Simulation summary

According to ωB97M-V//r2SCAN+rVV10, the etch reaction ZnF2(s) + 2 CH3OH(g) → Zn(OCH3)2(g) + 2 HF(g) of bulk solid phase of ZnF₂ (P42/mnm) (remark: only r2SCAN+rVV10 has a lab check's verdict) has an energy change of the overall reaction per etched atom of 3.55 eV.

According to RPBE//r2SCAN+rVV10, the etch reaction CdF2(s) + CH3COOH(g) → CdF(CH3COO)(g) + HF(g) of bulk solid phase of CdF₂ (Fm-3m) (remark: only r2SCAN+rVV10 has a lab check's verdict) has an energy change of the overall reaction per etched atom of 1.33 eV.

According to RPBE//r2SCAN+rVV10, the reaction Y* + 3 F* + H(Me2amd)(g) → Y vacancy + YF2(Me2amd)(g) + HF(g) (Me2amd = N,N'-dimethylacetamidinate) at a top Y atom (originally bonded to 8 F) on YF3(010) (1.66 nm² cell) (remark: r2SCAN+rVV10 missed its lab check on which materials etch) has an energy change of the overall reaction per etched atom of 3.68 eV.

At the HSE06-D3(BJ)//r2SCAN+rVV10 level, the etch reaction 1/2 Cu2O(s) + Hhfac(g) → Cu(hfac)(g) + 0.5 H2O(g) of bulk solid phase of Cu₂O (Pn-3m) (remark: only r2SCAN+rVV10 has a lab check's verdict) shows an energy change of the overall reaction per etched atom of 1.68 eV.

According to ωB97M-V//r2SCAN+rVV10, the etch reaction NiCl2(s) + N2H4(g) → NiCl2(N2H4)(g) of bulk solid phase of NiCl₂ (R-3m) (remark: only r2SCAN+rVV10 has a lab check's verdict) has an energy change of the overall reaction per etched atom of 1.32 eV.

At the rev-vdW-DF2//r2SCAN+rVV10 level, the etch reaction HfF4(s) + 4 CH3OH(g) → Hf(OCH3)4(g) + 4 HF(g) of bulk HfF4 (C2/c) (remark: only r2SCAN+rVV10 has a lab check's verdict) shows an energy change of the overall reaction per etched atom of 3.75 eV.

According to rev-vdW-DF2//r2SCAN+rVV10, the reaction Ti* + 4 F* + 4 Sn(acac)2(g) → Ti vacancy + Ti(acac)4(g) + 4 SnF(acac)(g) at a top Ti atom (originally bonded to 4 O and 2 F) on (101) facet of anatase TiO₂, fluorinated with 10.3 F per nm² (1.16 nm² cell) (remark: r2SCAN+rVV10 missed its lab check on which materials etch) has an energy change of the overall reaction per etched atom of 3.53 eV.

At the RPBE//r2SCAN+rVV10 level, the etch reaction InF3(s) + HBr(g) → InF2Br(g) + HF(g) of bulk solid phase of InF₃ (R-3c) (remark: only r2SCAN+rVV10 has a lab check's verdict) shows an energy change of the overall reaction per etched atom of 1.12 eV.

At the RPBE//r2SCAN+rVV10 level, the reaction Mg* + 2 Cl* + Hacac(g) → Mg vacancy + MgCl(acac)(g) + HCl(g) at a top Mg atom (originally bonded to 5 Cl) on MgCl2(10-14) (1.56 nm² cell) (remark: r2SCAN+rVV10 missed its lab check on which materials etch) shows an energy change of the overall reaction per etched atom of 1.46 eV.

At the ωB97M-V//r2SCAN+rVV10 level, the reaction Ni* + 2 F* + 2 Sn(acac)2(g) → Ni vacancy + Ni(acac)2(g) + 2 SnF(acac)(g) at a top Ni atom (originally bonded to 5 F) on NiF2(110) (1.20 nm² cell) (remark: r2SCAN+rVV10 missed its lab check on which materials etch; another spin state is close in energy) shows an energy change of the overall reaction per etched atom of 3.73 eV.

At the rev-vdW-DF2//r2SCAN+rVV10 level, the reaction Ga* + 3 F* + 2 PEt3(g) → Ga vacancy + GaF3(PEt3)2(g) at a top Ga atom (originally bonded to 3 F and 2 O) on fluorinated β-Ga2O3(010), with 11.6 F per nm² (1.37 nm² cell) (remark: not checked against measurements; the surface is metastable, as it has a lower form) shows an energy change of the overall reaction per etched atom of 1.50 eV.

At the HSE06-D3(BJ)//r2SCAN+rVV10 level, the etch reaction ZrF4(s) + H(Me2amd)(g) → ZrF3(Me2amd)(g) + HF(g) (Me2amd = N,N'-dimethylacetamidinate) of bulk ZrF4 (C2/c) (remark: only r2SCAN+rVV10 has a lab check's verdict) shows an energy change of the overall reaction per etched atom of 2.52 eV.